| Compound | Case | Theory | Calculated minimum vertical band gap [eV] | observed |
|---|---|---|---|---|
| cubic SrTiO₃ | input space group Pmmm, No. 47 | GW (G₀W₀@PBE) | 3.664 | smallest direct gap = 3.75 eV (cubic perovskite) |